{"formula": "Si7C", "sg": "P-4m2", "xc": "HSE06 hybrid DFT", "remark": "doubtful", "calculated electronic band gap [eV]": 0.27}
{"formula": "L12 VPt3", "case": "-1% [111] uniaxial strain", "xc": "DFT (PBEsol)", "calculated electronic band gap [eV]": 0.00}
{"formula": "Cs2GeCl5Br", "sg": "I4mm", "case": "+1.6% uniaxial strain along [110]", "xc": "vdW-DF-cx", "calculated electronic band gap [eV]": 1.94}
{"formula": "CaC2", "sg": "#136", "xc": "B1WC", "calculated electronic band gap [eV]": 3.09}